Calculated properties

## V2Sc in P6/mmm, +3% biaxial strain in the (0001) plane
GW (G0W0@PBEsol) results
density of states within about 0.2 eV of the Fermi level: 0.937 states/eV per atom
mean Fermi velocity: 2.601 10⁵ m/s

## TaNb2WCo8 in P3m1
HISS results
volume: 12.1 Å³/atom

## AlGaZn2La in Imm2, +1% biaxial strain in the (001) plane, other dimensions held
r2SCAN results
density of states within about 0.2 eV of the Fermi level: 0.285 states/eV per atom
energy relative to the unstrained cell: 1.914 meV/atom
mean in-plane stress, positive in tension: 1.725 GPa

## NiTiSc in Pnma
r2SCAN results
calculated band gap: 0.00 eV

## Ru2Co4Ag in R3m
PBEsol results
remark: doubtful
magnetic moment: 0.86 μB/atom

## Ba2SrTlO in P4/mmm
r2SCAN results
formation energy: -1.39 eV/atom

## Fe2RuCr in P4/mmm
PBEsol+DMFT results
largest lasting moment of a d shell in the paramagnet: 0.687 μB
largest instantaneous moment of a d shell: 2.061 μB
mass enhancement of the quasiparticles: 1.764

## Cd3Zn3S2Te4 in Pm
PET-OMat-S+D3(BJ) (machine-learned potential) results
shear modulus (Hill average): 17.39 GPa
Young's modulus (Hill average): 46.55 GPa
Poisson's ratio (Hill average): 0.338
longitudinal speed of sound in a polycrystal: 3.609 km/s
transverse speed of sound in a polycrystal: 1.785 km/s
elastic Debye temperature: 196.2 K

## Sc4AsTeSeS in P2/m
PET-OMAD-S (machine-learned potential) results
volume: 20.2 Å³/atom

## PtSn2S6 in P-3m1
LDA results
hole mass (harmonic mean over directions): 2.115 m_e

## RbFeF6 in R-3, on the lattice of KFeF6
HSE06 results
largest spin moment on one atom: 2.746 μB

## ordered Sn0.25Ge0.25Si0.5O2 in P3
PBEsol results
electron effective mass: 0.64 m_e

## Co3Pu in R-3m, +1% biaxial strain in the (0001) plane
PBEsol results
remark: doubtful
strain normal to the (0001) plane: -0.807 %

## Ba2TlSbO6 in R-3
HSE06 results
lowest optical phonon at the zone centre (negative if imaginary): 26.00 cm⁻¹

## Pb4SnS3Se2 in I4/mmm
LAK results
hole mass (harmonic mean over directions): 0.188 m_e

## Pb3Sn3S2Te4 in Pm
MACE-MPA-0 (machine-learned potential) results
volume: 31.9 Å³/atom

## ordered In0.5Al0.5Se0.25S0.75 in C2/m, C2/m order with 60% unlike pairs
MACE-MPA-0 (machine-learned potential) results
transverse speed of sound in a polycrystal: 1.659 km/s
elastic Debye temperature: 180.9 K

## ScNaO2 in R-3m, on the lattice of NaYbO2
HSE06 results
remark: doubtful
electron effective mass: 0.47 m_e

## Ti2Ta2Nb2C3 in C2/m, +1.5% uniaxial strain along [100]
SevenNet-0 (machine-learned potential) results
volume: 14.0 Å³/atom

## AlCuZr in Imma, -3% uniaxial strain along [010]
r2SCAN results
calculated band gap: 0.00 eV

## Au5Ag5Pt2 in Pmmm, -1% uniaxial strain along [010]
r2SCAN results
lattice constant a: 4.063 Å
lattice constant b: 4.077 Å
lattice constant c: 12.28 Å
density: 15.63 g/cm³
mean distance to the nearest neighbour: 2.858 Å
shortest distance from Au to its first shell of neighbours: 2.833 Å

## Co3MoW2 in Pmm2
r2SCAN results
lattice constant a: 2.671 Å
lattice constant b: 3.537 Å
lattice constant c: 8.239 Å
density: 13.66 g/cm³
mean distance to the nearest neighbour: 2.545 Å
shortest distance from Mo to its first shell of neighbours: 2.602 Å

## Cd7BeS6Se2 in P3m1, +1% biaxial strain in the (11-20) plane
r2SCAN results
hole mass (harmonic mean over directions): 0.481 m_e
energy relative to the unstrained cell: 1.119 meV/atom
mean in-plane stress, positive in tension: 0.834 GPa

## Sn4HfSe10 in P-3m1, -4.5% uniaxial strain along [1-100]
HSE06+D3 results
calculated smallest direct gap: 1.537 eV
energy relative to the unstrained cell: 18.28 meV/atom
uniaxial stress, positive in tension: -4.974 GPa